Calculated properties

We ran r²SCAN on Mo substituting for Si at the (011) twin boundary in MnP-type NiSi (1.51 solute atoms per nm²) (remark: not checked against measurements; the solute's site lies off the boundary plane) and found that its ΔE_seg, most stable site, referenced to the like site in bulk NiSi (negative for binding) is -0.02 eV.